tetragonal Ga₂Co₅Tc (I4/mmm) by r2SCAN meta-GGA => ρ 9.25 g cm⁻³, formation energy with respect to competing phases 98 meV/atom, cohesive energy of the solid 4.47 eV atom⁻¹, N(E_F) 0.51 per eV per atom
tetragonal CuTh₂ (I4/mcm) by r2SCAN meta-GGA => ρ 11.47 g cm⁻³, formation energy with respect to competing phases 11 meV/atom, cohesive energy of the solid 5.34 eV atom⁻¹, N(E_F) 1.10 per eV per atom